Within TPSS, Al1 In1 N2 (space group R-3m, No. 166) is found to have an electron effective mass m* of 0.17 m_e.
Within SevenNet-l3i5 (machine-learned potential), Pt1 Si3 Ti4 (space group Pm, No. 6) (under uniaxial strain of +3% in the [001] direction, other dimensions fixed) is found to have a strain-induced change in total energy of 7.562 meV atom⁻¹ and an axial stress under uniaxial loading (tensile positive) of 5.077 GPa.
Within DFT-PBEsol, As1 K1 Pb1 (space group P63/mmc, No. 194) is found to have a volume per atom of 33.9 Å^3/atom.
Au1 Te2 Tl1 (space group I-4m2, No. 119) was studied in PET-MAD-S 1.6 (machine-learned potential), where its volume per atom equals 30.9 Å^3/atom.
Within DFT (r2SCAN), Al1 Co2 Ga1 (space group Fm-3m, No. 225) (lattice fixed to that of Co2MnGa) is found to have a θD from elastic constants of 447.6 K.
Nb1 Se8 Ta2 W1 (space group P3m1, No. 156) was studied in PBE+D3(BJ), where its volumetric mass density equals 8.388 g/cm³, its mean nearest-neighbour distance equals 2.579 Å, its cell length a equals 3.382 Å, its unit cell dimension c equals 25.38 Å and its average of the 6 shortest interatomic distances from the Nb site equals 2.586 Å.
Ba2 O6 Sn1 Zr1 (space group P4/mmm, No. 123) ((110) in-plane biaxial strain of -1.2%) was studied in DFT-PBEsol, where its static dielectric constant equals 29.2.
Within DFT-PBEsol, Al4 P1 Sb3 (space group P-43m, No. 215) ((001) in-plane biaxial strain of -1%) (remark: without LO-TO splitting) is found to have a highest phonon wavenumber at q = 0 (without LO–TO splitting) of 369 cm⁻¹.